At the r²SCAN+rVV10 level, the (110) surface of non-polar orthorhombic (Pbcn) ZrO2 (with water at a chemical potential of -1.0 eV from a free molecule's energy at 0 K, lowest termination found) (remark: this method missed its lab check; the Pbcn crystal isn't quite a minimum) shows a surface energy of 0.87 J/m².
At the r²SCAN+rVV10 level, the (0001) surface of α (corundum, R-3c) Al2O3 (bare, lowest termination found) (remark: not checked against measurements) shows a surface energy of 2.15 J/m².
At the r²SCAN+rVV10 level, the (101) surface of non-polar orthorhombic (Pbcn) HfO2 (bare, lowest termination found) (remark: not checked against measurements) shows a surface energy of 1.94 J/m².
At the r²SCAN+rVV10 level, the (111) surface of non-polar orthorhombic (Pbcn) Hf0.5Zr0.5O2 (with water at a chemical potential of -1.5 eV from a free molecule's energy at 0 K, lowest termination found) (remark: this method missed its lab check) shows a surface energy of 1.35 J/m².
At the r²SCAN+rVV10 level, the (210) surface of brookite (Pbca) TiO2 (long axis a, with water at a chemical potential of -1.0 eV from a free molecule's energy at 0 K, lowest termination found) (remark: not checked against measurements) shows a surface energy of 1.13 J/m² and a water coverage of 0 H2O per nm².
At the r²SCAN+rVV10 level, the (110) surface of rutile (P42/mnm) SnO2 (bare, lowest termination found) (remark: not checked against measurements) shows a surface energy of 1.54 J/m².